Calculated properties

crystal  symmetry  case  functional  remark  largest spin moment on one atom [μB]  experimental value
orthorhombic K₃RbNi₂O₄  Amm2  -  PBE+U  -  1.525  -
rutile-type silicon dioxide  -  nitrogen-on-oxygen substitution, under +1% of biaxial strain in the (001) plane, 1 in 16  PBE  doubtful  0.543  -
orthorhombic MnNiF₄  Cmmm  -  PBEsol  -  4.423  -
molysite (iron(III) chloride)  R3̄  -  rVV10  not the ground state  3.813  ordered moment = 4.3 μB (for Fe, 4.2 K)
MgCdSn2O6  R3  N substituting for O (4-fold site), 8.33% N  PBEsol  doubtful  0.502  -
Ti3O5  Cmcm  (001) surface, 5.0 Å film  PBEsol  -  0.000  -
MgCd₂Zn₃O₆  -  (101̄0)-oriented film, about 10 Å thick ({11-20} on the underlying hexagonal axes), with Cu for the outermost Cd  PBE  -  0.518  -
rhombohedral yttrium orthoaluminate (YAlO₃)  R3̄c  nitrogen-on-oxygen substitution, 16.7% N  r2SCAN  doubtful  0.525  -